RuWSi (space group P6̄2m); DFT-PBEsol (remark: doubtful: the average over energy may be far from the value at the Fermi level itself, and can even change the other way); density of states within about 0.2 eV of the Fermi level 0.938 states/eV per atom
Al₃Ag (space group P4/mmm), ε_biax = -3% in the (001) plane; DFT-PBE (remark: doubtful); density of states within about 0.2 eV of the Fermi level 0.350 states/eV per atom; mean Fermi velocity 9.572 10⁵ m/s
Ti₃ZrN₄ (space group Cmmm); DFT-PBEsol; density of states within about 0.2 eV of the Fermi level 0.440 states/eV per atom
VHfTa2Si2 (space group Amm2), at 6 GPa; optB88-vdW; density of states within about 0.2 eV of the Fermi level 0.678 states/eV per atom
MnCdO₂ (space group R3̄m), (0001)-plane biaxial strain: +2.4%, cell clamped out of plane; DFT (r2SCAN) (remark: doubtful); density of states within about 0.2 eV of the Fermi level 0.065 states/eV per atom; spin polarisation near the Fermi level 87.75 %
BiGaPd₃S₂ (space group R3̄m), ε_biax = -3% in the (101̄0) plane; DFT-PBE; density of states within about 0.2 eV of the Fermi level 0.425 states/eV per atom; energy relative to the unstrained cell 10.97 meV/atom; mean in-plane stress, positive in tension -2.983 GPa
Ni₂Ta (space group I4/mmm), (100)-plane biaxial strain: +2.25%, cell clamped out of plane; PW91; density of states within about 0.2 eV of the Fermi level 0.469 states/eV per atom; mean Fermi velocity 3.978 10⁵ m/s
HfRuN2 (space group P-6m2); RPBE; density of states within about 0.2 eV of the Fermi level 0.716 states/eV per atom; mean Fermi velocity 2.667 10⁵ m/s
TaZrN₂ (space group P3̄m1), lattice fixed to that of ZrMoN₂; LDA (VWN); density of states within about 0.2 eV of the Fermi level 0.393 states/eV per atom; mean Fermi velocity 5.144 10⁵ m/s
NbSnS2Se2 (space group P3m1), +1.6% biaxial strain in the (0001) plane; LDA (VWN); density of states within about 0.2 eV of the Fermi level 0.459 states/eV per atom
Ti₃ZrSi₃Ge (space group Pm), ε_biax = +1.6% in the (001) plane; r2SCAN+rVV10; density of states within about 0.2 eV of the Fermi level 0.266 states/eV per atom
MoTiN₂ (space group P6̄m2), lattice fixed to that of HfMoN₂; WC; density of states within about 0.2 eV of the Fermi level 0.702 states/eV per atom; mean Fermi velocity 2.280 10⁵ m/s
TaNbN2 (space group P4/mmm); DFT-PBE; density of states within about 0.2 eV of the Fermi level 0.413 states/eV per atom; mean Fermi velocity 8.438 10⁵ m/s
GaVTe4 (space group P-6m2); DFT (r2SCAN) (remark: doubtful: the cell's symmetry or starting geometry may have kept it from a lower structure); density of states within about 0.2 eV of the Fermi level 0.482 states/eV per atom; spin polarisation near the Fermi level 6.03 %; largest spin moment on one atom 1.208 μB
rutile tungsten dioxide, ε_biax = -2.4% in the (001) plane; DFT-PBEsol (remark: doubtful); density of states within about 0.2 eV of the Fermi level 0.289 states/eV per atom
Ti₂ZrHfSi₄ (space group Pm); AM05 (remark: doubtful: the k-mesh, or the interpolation on it, may be too coarse); density of states within about 0.2 eV of the Fermi level 0.291 states/eV per atom